When interstitial Fe (Fe(i)) in quartz (silicon(IV) oxide) (P3_221) (q = +1, S = 3/2, approximately C2 symmetry) is calculated with HSE06, the total spin population on the Fe atoms is 2.91 electrons, the total spin population on the O atoms is 0.10 electrons and the total spin population on the Si atoms is -0.01 electrons.